Within RPBE//rev-vdW-DF2, the reaction TiCpCl2* → TiCl2* + (Cp)* on Si/Ti-terminated Ti5Si3(0001) (remark: the program warned about an electronic state; an adsorbate's ring lies on the surface, and has nearly left its metal) is found to have an activation energy (E_a) relative to the adsorbed reactant state of 0.76 eV.
Within RPBE//rev-vdW-DF2, the reaction SiBr2Cl2* → SiBr2Cl* + Cl* on Si-terminated ZrSi2(021) (axes c < a < b) (remark: DFT didn't follow the whole path; the reactant is unbound in this method, so this means little) is found to have an activation energy (E_a) relative to the adsorbed reactant state of 0.53 eV.